Computed values

1. monoclinic Sc$_{5}$Ru$_{2}$ (space group C2/c): r²SCAN elastic constant (C44) 38.4 GPa, elastic constant (C55) 43.4 GPa, elastic constant (C66) 18.3 GPa, elastic constant (C15) 1.5 GPa, elastic constant (C25) -5.0 GPa, elastic constant (C35) 1.3 GPa
2. KGd2CuMo4O16 (space group C2/c): r²SCAN elastic constant (C46) -0.4 GPa